DFT results

Formula  Space group  System  Theory  Remark  Result
TiVCo2P2  P-4m2  -  PBEsol+DMFT  -  maximum long-time d-shell magnetic moment in the paramagnetic phase 0.706 μB; max. instantaneous d moment 1.930 μB; quasi-particle mass in units of the bare band mass 1.398
tetragonal LiCsSe  #131  -  HSE06  without LO-TO splitting  top zone-centre optical mode 174 cm^-1
orthorhombic ZnCdMgSe₃  #44  -  HSE06  doubtful: it includes the strain energy of another functional's geometry  enthalpy of formation -1.00 eV atom⁻¹
Cd2Zn3S2Te3  R3m  at 0.5 GPa  Stillinger-Weber (force field)  -  volume per atom 26.5 A^3/atom
monoclinic TlNa₂KBrCl₃  #6  -  PBEsol  -  polycrystalline P-wave velocity 3.142 km/s; polycrystalline transverse sound velocity 1.701 km/s; Debye temperature (elastic) 187.5 K
monoclinic Ga₂InAlN₂As₂  #6  (001) biaxial strain, ε = +4.5%  PET-OMat-S (machine-learned potential)  -  total energy per atom referenced to zero strain 38.03 meV atom⁻¹; mean biaxial stress (tension positive) 7.227 GPa
Ir4Sb3AsSe4  R3  -  HSE06  -  computed band gap E_g 1.63 eV
tetragonal CoRuSc₂  #123  -  BEEF-vdW  -  electronic density of states near the Fermi level (within about 0.2 eV) 0.615 states/eV per atom; ⟨v_F⟩ 4.063 10⁵ m/s